Computed values

Task: estimate the r2SCAN+rVV10 result for Sb substituting for Te (site 2 of 3) in Hf2NbS3Te3 in P3m1 (1 in 12).
Answer: D(E) averaged from about 0.4 eV below to about 0.4 eV above EF 0.423 states/eV per atom